compound; case; theory; remark; result
reaction Zr(CH3C(CH2)CH3)CpCl2* → ZrCpCl2* + CH3C(CH2)CH3* on Al-terminated D023-ZrAl3(110); -; r2SCAN+rVV10//rev-vdW-DF2; "this method puts whole depositions too far uphill; a bond is so stretched that an adsorbate may be little more than its pieces"; reaction energy at infinite separation of the adsorbed species -0.82 eV
substrate-free Hf0.5Zr0.5O2 film 8 cation layers thick, cut parallel to the (100) plane of the tetragonal P42/nmc crystal; hkl relative to a 3.6 Å × 3.6 Å × 5.2 Å cell, alternating Hf and Zr cation planes, each surface covered with 2 H2O per 37 Å² cell; r2SCAN on r2SCAN+rVV10 geometries; "the same calculation in r2SCAN+rVV10 missed its lab check; the bare film is only metastable"; reaction energy per H2O taken up by the bare film (negative if exothermic) -1.753 eV
gaseous LuMe; name: methyllutetium; binary-encounter-Bethe (BEB) theory on G0W0 levels//ωB97X-D3(BJ); not checked against measurements; "maximum total ionisation cross section by electron impact 9.38 Å²; electron energy E_max at peak ionization cross section 63 eV"
indium gallium oxide (amorphous, 1 In per 5 Ga); O atom (bonded to 1 In and 2 Ga at 1.81 to 2.38 Å), melt-quench model no. 3, without defects; r2SCAN with semicore states; "such values missed their lab check; a learned potential made the glass"; ¹⁷O QCC (C_Q) 5.27 MHz
polar orthorhombic (Pca21) ZrO2 with Mg on 6.25% of the cation sites and Mo on 6.25% of the cation sites; stress-free, one quasi-random Zr28Mg2Mo2O64 cell, uniform polarization reversal through the tetragonal structure; r2SCAN+rVV10; "this method missed its lab check; real films switch at far lower fields"; "intrinsic coercive field from max. dE/dP along the path, forward switching 6.8 MV/cm; intrinsic coercive field from the maximum slope of the switching path, backward 6.7 MV/cm"
an O vacancy with added H and F near the interface of SiO2 on Si0.75Ge0.25(001) strained to Si; 0.3 Å into the Si0.75Ge0.25 from interface 1; DFT (r2SCAN); "one site in one model; not checked against measurements"; "ΔE_rxn for passivation against H2 and F2 molecules at a mid-gap EF of Si0.75Ge0.25 (negative exothermic) -4.48 eV; passivation reaction energy (negative if exothermic) from HF (Fermi level at mid-gap of Si0.75Ge0.25) -1.66 eV"
alpha-quartz SiO2; F interstitial next to Hf at the Si position, energetically preferred configuration in each charge state; DD-r2SCAN; not checked against measurements; "lowest principal elastic dipole moment at charge -1 and EF = Ev (positive sign: defect expands the lattice) 4.6 eV; intermediate principal value of the elastic dipole tensor (positive = expansive) for charge state -1, Fermi level at the VBM 8.2 eV; largest elastic dipole eigenvalue at charge -1, Fermi energy at the valence-band maximum (positive if the lattice expands) 17.2 eV"
amorphous InGaZnO_x (In/Ga/Zn molar ratio 1/3/6); "In atom (with a share of the trapped electrons; neighbours O at 2.21, 2.24, 2.36 and 2.37 Å; nearest metal In at 3.07 Å; 2.1 Å from the defect) at an O vacancy holding one H (charge -1; as H on metal; the missing O was bonded to 3 In and 1 Zn; nearest metals In at 2.1 Å, Zn at 2.3 Å, In at 2.4 Å, In at 2.4 Å and In at 3.1 Å)"; HSE06 on r2SCAN geometries; "such values missed their lab check, which had only other elements; a learned potential made the glass; it may ionize in a larger cell; metals trap two of the electrons, and in HSE06 such forms are almost never as stable as charge +1"; "C_Q(¹¹⁵In) -207 MHz; asymmetry parameter η of the electric field gradient tensor 0.53"
(110) face of AlAs, otherwise bare; "reaction SH* → S* + H* (decomposition of an adsorbed fragment; the group's H moves to a surface As atom that is three or more bonds from its site, and its S atom bonds to a surface Al atom that is two bonds from its site) at two bonded surface atoms (Al-SH and As-H), simulation cell of area 1.36 nm²"; r2SCAN+rVV10; its k-points omit Γ, so the gap may be too wide; "slab HOMO energy vs. vacuum before reaction -5.82 eV; energy of the slab's lowest unoccupied state relative to the vacuum level before reaction -3.93 eV"
isolated Pt adatom on W(110) under 1.5% biaxial compressive strain; -; transition-state theory on RPBE with r2SCAN+rVV10's prefactor; not checked against measurements; "hopping rate per path in the easiest direction at 25 °C 170 s⁻¹; hopping rate per path in the easiest direction at 100 °C 15000 s⁻¹; hopping rate per path in the easiest direction at 250 °C 2.6e+06 s⁻¹; hopping rate per path in the easiest direction at 400 °C 4.4e+07 s⁻¹"
EtSH adsorbed on chlorinated α-Al2O3(0001), with 5.1 terminal Cl and 5.1 bridging OH per nm²; intact molecule, surface coverage 0.73 nm^-2; ωB97M-V//r2SCAN+rVV10; not checked against measurements; ΔE_ads (negative means binding) -0.61 eV
a-HfO2 (6.7 OH/nm²); "surface Hf atom (bonded to 6 O; 1.7 Å below the adsorbate-free surface's top heavy atom) beside the adsorbed product of the step O-H* + O-Hf(NEtMe)3* → (O)2Hf(NEtMe)2* + HNEtMe (earlier: Hf(NEtMe)4 binds at O-H and loses NEtMe as HNEtMe), adsorption density 0.84 nm⁻²"; PBEsol ΔSCF on r2SCAN+rVV10 geometries; "its lab check passed, but had no case like this; one small patch, and a learned potential made the glass; its calibration, in a metal, may not carry over; the product may have lower forms; less sure for a transition metal in a compound"; Hf 4f7/2 BE (vs. E_vac of the adsorbate-free surface, one-point calibration to experiment) 20.15 eV